Crystal	System	Method	Remark	Ground-state partial charge on Ir from Bader analysis [e]	Atoms-in-molecules (AIM) charge on Ir with the core vacancy present and its charge counted [e]
Ir(111) (clean surface)	surface Ir atom (bonded to 9 Ir, and to O and Ru of the adsorbate; 0.1 Å above the adsorbate-free surface's top heavy atom) beside reacted RuO4 (split into O3Ru (on Ir) and O (on Ir)), coverage 0.98 per nm²	r2SCAN on r2SCAN+rVV10 geometries	other products may be lower	0.12	-0.04